Computed values

Compound	System	Method	Remark	Result
bare tetragonal SrTiO3(001), TiO2-ended	ordered monolayer of the amine C10H6F17N (R-NH2 → RNH2*, R = 1H,1H,2H,2H-perfluorodecyl), 2.2 molecules per nm², 2 per cell	BEEF-vdW on rev-vdW-DF2 geometries	not checked against measurements	average reaction energy per adsorbate (uncoated surface and gas as reference, negative = favourable) -1.79 eV
bare NiAl(110)	ordered monolayer of the carboxylic acid C13H10O2 (R-COOH → RCOO* + ½ H2, R = biphenyl-4-yl), 4.33 molecules per nm², 2 per cell	r²SCAN+rVV10 on rev-vdW-DF2 geometries	not checked against measurements	average reaction energy per adsorbate (uncoated surface and gas as reference, negative = favourable) -2.26 eV; work function of the surface without the monolayer 4.86 eV
bare anatase TiO2(101)	ordered monolayer of the thiol C11H25NS (R-SH → RS* + H*, R = 11-aminoundecyl, H* on a surface anion), 2.58 molecules per nm², 1 per cell	optB88-vdW on rev-vdW-DF2 geometries	not checked against measurements; protons moved, so the layer isn't quite the equation's product	average reaction energy per adsorbate (uncoated surface and gas as reference, negative = favourable) -2.20 eV
bare Pt(111) surface	ordered monolayer of the carboxylic acid C3H6O2 (R-COOH → RCOO* + ½ H2, R = ethyl), 3.75 molecules per nm², 1 per cell	rev-vdW-DF2	not checked against measurements	average reaction energy per adsorbate (uncoated surface and gas as reference, negative = favourable) -0.40 eV; SAM formation energy per area vs the unfunctionalized surface and gas-phase precursor (favorable when negative) -1.5 eV/nm²; work function of the surface without the monolayer 5.98 eV
bare RuAl(110) surface	ordered monolayer of the carboxylic acid C13H23F3O2 (R-COOH → RCOO* + ½ H2, R = 12,12,12-trifluorododecyl), 3.19 molecules per nm², 2 per cell	BEEF-vdW on rev-vdW-DF2 geometries	not checked against measurements; r2SCAN+rVV10's magnetism here may be an artefact	average reaction energy per adsorbate (uncoated surface and gas as reference, negative = favourable) -1.83 eV; work function of the surface without the monolayer 4.91 eV
bare Rh(111) surface	ordered monolayer of the thiol C6H5F9S (R-SH → RS* + ½ H2, R = 1H,1H,2H,2H-perfluorohexyl), 2.68 molecules per nm², 1 per cell	rev-vdW-DF2	not checked against measurements	average reaction energy per adsorbate (uncoated surface and gas as reference, negative = favourable) -2.42 eV; SAM formation energy per area vs the unfunctionalized surface and gas-phase precursor (favorable when negative) -6.5 eV/nm²; work function of the surface without the monolayer 5.46 eV
bare Ni(111)	ordered monolayer of the phosphonic acid C12H27O3P (R-PO(OH)2 → RPO3H* + ½ H2, R = dodecyl), 3.21 molecules per nm², 1 per cell	rev-vdW-DF2	not checked against measurements	average reaction energy per adsorbate (uncoated surface and gas as reference, negative = favourable) -2.36 eV; SAM formation energy per area vs the unfunctionalized surface and gas-phase precursor (favorable when negative) -7.6 eV/nm²; work function of the surface without the monolayer 5.37 eV
bare wurtzite ZnO(10-10)	ordered monolayer of the carboxylic acid C8H8O2 (R-COOH → RCOO* + H*, R = benzyl, H* on a surface anion), 2.39 molecules per nm², 2 per cell	rev-vdW-DF2	not checked against measurements	average reaction energy per adsorbate (uncoated surface and gas as reference, negative = favourable) -2.84 eV; SAM formation energy per area vs the unfunctionalized surface and gas-phase precursor (favorable when negative) -6.8 eV/nm²
clean rutile SnO$_{2}$(110)	ordered monolayer of the carboxylic acid C9H18O2 (R-COOH → RCOO* + H*, R = octyl, H* on a surface anion), 2.33 molecules per nm², 1 per cell	optB88-vdW on rev-vdW-DF2 geometries	not checked against measurements; sensitive to the slab's thickness	average reaction energy per adsorbate (uncoated surface and gas as reference, negative = favourable) -3.37 eV